DFT results

We ran optB86b-vdW on Mn2Co in Fmmm and found that its net spin moment is 1.18 μB/atom.
We ran PBEsol on BePr3PS4 in P-43m (at the lattice parameters of BePr3PSe4) and found that its net spin moment is 0.67 μB/atom.
We ran PBEsol on CdCuO2 in P3m1 (uniaxial strain ε = +2.4% along [0001]) (remark: doubtful) and found that its net spin moment is 0.16 μB/atom.
When FePb2TaO6 in Fm-3m (+2% biaxial strain parallel to (111)) is calculated with LDA (VWN)+U (remark: doubtful), the net spin moment is 0.50 μB/atom.
We ran r²SCAN on CsMnSnO4 in Pna21 and found that its net spin moment is 0.57 μB/atom.
We ran PBE on CoZn2Al4 in Cmcm and found that its net spin moment is 0.00 μB/atom.
We ran r2SCAN0 on NiPS3 (nickel phosphorus trisulfide) in C2/m (+0.75% biaxial strain parallel to (001)) and found that its net spin moment is 0.00 μB/atom.
When hexagonal BaVSe3 in P63/mmc (spins ferromagnetic) is calculated with RPBE, the net spin moment is 0.18 μB/atom.